Calculated properties

When an O vacancy near the interface of SiO2 on GaN(1-100) (4.5 Å into the amorphous SiO2 from interface 1, at a site bonded to 2 Si) is calculated with HSE06 hybrid DFT (remark: one site in one model; a metastable level; this method missed its lab check), the transition level above valence band of GaN (+1/0) is 0.37 eV, the transition level below conduction band of GaN (+1/0) is 2.84 eV, the transition level above valence band of amorphous SiO2 (+1/0) is 1.41 eV and the transition level below conduction band of amorphous SiO2 (+1/0) is 6.06 eV.

When C substituting for Ga near the interface of Al₂O₃ on GaN(0001) (at a depth of 3.3 Å in GaN, measured from interface 1 between its Ga face (0001) and Al₂O₃) is calculated with TASK (remark: one site in one model; a metastable level in HSE06; the same calculation in HSE06 missed its lab check), the transition level above valence band of GaN (+1/0) is 2.69 eV and the transition level above valence band of GaN (0/-1) is 3.02 eV.